Computed values

Formula  Space group  Case  Method  Remark  Energy measured from that of the Pm ordering with an unlike-pair fraction of 39% [meV/atom]
GaIn3Se3Te  Pm, #6  Pm ordering, 33% unlike pairs  HSE06+D3(BJ)  doubtful: it includes the strain energy of another functional's geometry  -2.753